Computed values

We ran DFT-PBEsol on a Be dopant on a Ge site (Be$_{Ge}$) in wurtzite-derived MgGeN$_{2}$ (1 in 8) and found that its substitution energy is 3.01 eV.
When W substituting for Sc in ScCuGa2 in P4/mmm (1 in 8) is calculated with DFT-r2SCAN, the substitution energy is 1.77 eV.
We ran r2SCAN+SOC on a Zn dopant on a Ge site (Zn$_{Ge}$) in hexagonal LaAuGe in P$\bar{6}$m2, hexagonal (1 in 12) (remark: doubtful: it includes the strain energy of another functional's geometry) and found that its substitution energy is 0.78 eV.
When a Pb dopant on a Ga site (Pb$_{Ga}$) (next to 2 N) in orthorhombic Ga$_{3}$NAs$_{2}$ in C222$_{1}$, orthorhombic (1 in 12) is calculated with DFT-PBEsol (remark: doubtful: it relaxed to a cell whose proportions differ from the given one's by over 8%), the substitution energy is 1.88 eV.
We ran DFT-r2SCAN on an Ir dopant on a Ti site (Ir$_{Ti}$) in NiAs-type TiSe in P6$_{3}$/mmc, hexagonal (1 in 18) (remark: doubtful: the cells may differ in a second way, such as a distortion that only some of them made, so their differences needn't come from the stated change) and found that its substitution energy is 3.08 eV.
When a Li dopant on an Ag site (Li$_{Ag}$) in monoclinic SrAgZn$_{2}$In in C2, monoclinic (1 in 5) is calculated with r2SCAN+SOC (remark: doubtful: it includes the strain energy of another functional's geometry), the substitution energy is 0.19 eV.
We ran DFT-PBEsol on a Pd dopant on a Cu site (Pd$_{Cu}$) in orthorhombic Rh$_{2}$PtCuAl$_{8}$ in C222, orthorhombic (1 in 4) and found that its substitution energy is -1.16 eV.
When a B dopant on a Si site (B$_{Si}$) (site 1 of 4) in trigonal WMoSi$_{4}$C$_{6}$ in P3m1, trigonal (1 in 16) is calculated with PET-OMAD-S (machine-learned potential), the substitution energy is 1.59 eV.
We ran PET-OMat-S (machine-learned potential) on a W dopant on a Mo site (W$_{Mo}$) (site 2 of 2) in hexagonal K$_{2}$Mo$_{3}$As$_{3}$ in P$\bar{6}$m2, hexagonal (1 in 12) and found that its substitution energy is 0.34 eV.
When an As dopant on a Se site (As$_{Se}$) (site 1 of 2) in orthorhombic Hg$_{4}$SSe$_{3}$ in Pmm2, orthorhombic (1 in 12) is calculated with TM (remark: doubtful: it includes the strain energy of another functional's geometry), the substitution energy is 1.14 eV.
When Mg substituting for In (site 3 of 3) in In3Ga5P2As6 in P1 (1 in 6) is calculated with PET-OMAD-S (machine-learned potential), the substitution energy is -0.12 eV.
We ran r2SCAN+D3(BJ) on an Au dopant on a Mg site (Au$_{Mg}$) in cubic CaMgAg$_{4}$ in F$\bar{4}$3m, cubic (1 in 4) (remark: doubtful: it includes the strain energy of another functional's geometry) and found that its substitution energy is -0.29 eV.